DFT results

When germanium monoselenide (space group Cmcm, no. 63) is calculated with r²SCAN+rVV10, the softest optical mode frequency at q = 0 (negative if unstable) is 18.39 cm-1.
When TiV2MoO6 (space group R3) (-1.2% biaxial strain in the (11-20) plane) is calculated with DFT (PBEsol), the softest optical mode frequency at q = 0 (negative if unstable) is 140.8 cm-1.
When ordered Sn$_{0.375}$Si$_{0.125}$Ge$_{0.5}$ (space group Pmm2, no. 25) (at 6 GPa) is calculated with DFT (r2SCAN), the softest optical mode frequency at q = 0 (negative if unstable) is 28.40 cm-1.
We ran SevenNet-0 (machine-learned potential) on zirconium mononitride (space group P$\bar{6}$2m, no. 189) and found that its softest optical mode frequency at q = 0 (negative if unstable) is 109.6 cm-1.
When MgCu$_{2}$SiSe$_{4}$ (space group Pmn2$_{1}$, no. 31) is calculated with DFT (r2SCAN), the softest optical mode frequency at q = 0 (negative if unstable) is 45.36 cm-1, the relative permittivity ε$_{r}$ (electronic contribution, averaged over directions) is 7.041 and the static refractive index n(0) averaged over directions is 2.654.
We ran hybrid DFT (HSE06) on AlB2-type scandium diboride ((0001) in-plane biaxial strain of -1.6%) and found that its softest optical mode frequency at q = 0 (negative if unstable) is 434.5 cm-1.
When In$_{2}$Ga$_{2}$PSb$_{3}$ (space group P3m1, no. 156) is calculated with PET-MAD-S 1.6 (machine-learned potential), the softest optical mode frequency at q = 0 (negative if unstable) is 32.81 cm-1.
When intermetallic Rh$_{5}$Cu (space group P4/mmm, no. 123) (at 16 GPa) is calculated with DFT (PBEsol), the softest optical mode frequency at q = 0 (negative if unstable) is 106.0 cm-1.
We ran hybrid DFT (HSE06) on intermetallic BaCaPbBi (space group Pmmm, no. 47) and found that its softest optical mode frequency at q = 0 (negative if unstable) is 39.47 cm-1.
We ran hybrid DFT (HSE06) on intermetallic ZrCuAl$_{5}$ (space group P4/mmm, no. 123) and found that its softest optical mode frequency at q = 0 (negative if unstable) is 138.2 cm-1.
We ran vdW-DF-C09 on In$_{3}$GaP$_{2}$Sb$_{2}$ (space group Pmm2, no. 25) and found that its softest optical mode frequency at q = 0 (negative if unstable) is 26.50 cm-1.
When intermetallic ScPb (space group Cmcm, no. 63) is calculated with hybrid DFT (HSE06), the softest optical mode frequency at q = 0 (negative if unstable) is 36.23 cm-1.